We ran r²SCAN+rVV10 on the (041) surface of YGe2Si [Cmcm] and found that its work function is 4.4 eV. When the (111) face of YInSn₂ [No. 123] is calculated with PBEsol, the work function is 3.9 eV. We ran r2SCAN on the (110) face of AgCd₃ [No. 225] and found that its work function is 4.3 eV. When the (210) face of HfTiNb₂ [No. 216] is calculated with r2SCAN, the work function is 3.8 eV. When the (21-30) face of HgCd₂ [No. 194] is calculated with r²SCAN+rVV10, the work function is 4.2 eV. When the (110) surface of Ba6Sn2NH [Fm-3m] is calculated with r2SCAN, the work function is 1.9 eV. When the (001) face of In₅SbTe₄ [No. 139] is calculated with r²SCAN+rVV10, the work function is 4.2 eV. When the (110) surface of Sc3O4 [Cmmm] is calculated with r2SCAN, the work function is 3.7 eV. When the (100) face of LaFeC₂ [No. 38] is calculated with r2SCAN, the work function is 1.9 eV. When the (10-11) face of Ca₂Rh₃In [No. 166] is calculated with r2SCAN, the work function is 2.6 eV. When the (100) face of Nb₃CN [No. 70] is calculated with r2SCAN, the work function is 3.6 eV. When the (017) surface of Fe5CoB2 [Pmmn] is calculated with r2SCAN, the work function is 4.8 eV.